[r2SCAN] KNa2AuH5 (I4/mcm): enthalpy of formation = -0.15 eV/atom
[HSE06] Rb4SbBr (P4/mmm): calculated band-gap energy = 0.54 eV
[HSE06+D3] PtO₂ (No. 162): enthalpy of formation = -0.34 eV/atom [measured: PtO2 (phase not stated): formation enthalpy = -134 kJ/mol (298 K)]
[HSE06] LiCu₃HfTe₄ (No. 215): calculated band-gap energy = 2.27 eV
[r²SCAN+rVV10] tetragonal Mn₂Sb (remark: the magnetic order is undecided): maximum on-site magnetic moment = 4.19 Bohr magnetons, μ_0M_s = 0.20 T, modulus of the electron spin polarization P(E_F) = 54 %, ferromagnetic stabilization energy relative to the lowest competing magnetic order = -67 meV per magnetic atom [measured: ordered moment = 3.87 μB (Cu2Sb type, for Mn, Mn II site), saturation magnetisation = 0.29 T (tetragonal Fe2As type, 298 K)]
[r2SCAN] BAsO₄ (No. 20): total magnetic moment per atom = 0.00 μB/atom
[r2SCAN] PrPt₃Cd₅ (No. 38) (remark: 4f moments left out): total magnetic moment per atom = 0.00 μB/atom
[r2SCAN] PaON (No. 216): volume = 13.1 Å3/atom
[r2SCAN] LaMgAl (010) surface (No. 74): WF = 3.39 eV
[r²SCAN+rVV10] KNi2Ge2 (I4/mmm): enthalpy of formation = -0.16 eV/atom
[r2SCAN] La3Ir2PtGa3 (P-62m): total magnetic moment per atom = 0.00 μB/atom
[PBE] TbRh₂Zn (No. 225): G = 41.7 GPa, elastic modulus = 113 GPa
[r2SCAN] Ba3Co(CN)3 (P63/m): density = 4.43 g/cm³, energy relative to competing phases = -145 meV/atom, E_coh = 5.54 eV/atom
[an optimally tuned hybrid (PBE-based, with a spin-orbit correction)] Tl₂SnBr₆ (No. 225): calculated E_g,dir − E_g,fund (OT hybrid functional) = 0.00 eV
[r2SCAN] RhO(OH) (No. 160): total magnetic moment per atom = 0.00 μB/atom
[PBE0] InF₃ (No. 167): total magnetic moment per atom = 0.00 μB/atom
[r2SCAN] Ni₅In₃ (No. 63): total magnetic moment per atom = 0.00 μB/atom
[r2SCAN] Ni₃Si (No. 194): incompressibility = 240 GPa
[r2SCAN] Ba₂Cu₃O₅ (No. 44): volume = 16.1 Å3/atom
[r²SCAN+rVV10] Cs₃TeBr (No. 63): total magnetic moment per atom = 0.00 μB/atom
[PBEsol+DMFT at 600 K, paramagnetic] CoSeO₃·H₂O (No. 2), double counting: following, kelvin: 600: paramagnetic bandgap E_g calculated with DMFT = 4.4 eV, largest dynamically screened local magnetic moment along a single axis in the paramagnetic phase (DMFT) = 2.9 Bohr magnetons, largest equal-time local moment along one axis in DMFT = 2.90 Bohr magnetons
[r2SCAN] AlB2-type YB₂: G = 158 GPa, elastic modulus = 360 GPa
[HSE06] Ni4Mn5F18 (P321): calculated direct band gap = 4.68 eV, density = 4.33 g/cm³
[r2SCAN] Na2CuSiO4 (Pc) (remark: the magnetic order is undecided): total magnetic moment per atom = 0.12 μB/atom